- Rh(001) in contact with La<sub>2</sub>SiO<sub>5</sub>(−101): r²SCAN+rVV10 interface spacing 1.61 Å
- Pd<sub>2</sub>B/3C-SiC(001) Schottky junction: r2SCAN interface energy 1.09 J m⁻²
- Pnma MgB4(100) on R-3 ZnTiO3(0001): r²SCAN+rVV10 with HSE06 band edges valence band offset ΔE<sub>v</sub> (positive if lower in ZnTiO<sub>3</sub>) 3.99 eV, conduction band offset ΔE<sub>c</sub> (positive if lower in ZnTiO<sub>3</sub>) -0.09 eV
- Cu<sub>3</sub>Au(111) in contact with 4H-type SiC(10−10): r²SCAN+rVV10 with HSE06 band edges n-type SBH 1.82 eV